Simulation summary

We ran r2SCAN+rVV10 on one He atom in amorphous LaAlO3 (at one cell's lowest site, centred 2.56 Å from the nearest atom of the undisturbed glass, closest contacts He to O 2.62 Å and He to O 2.62 Å) (remark: not checked against measurements; a learned potential made the glass) and found that its incorporation energy E_inc (free-gas reference, negative means bound) is 0.16 eV and its change in zero-point energy on dissolution is 0.05 eV.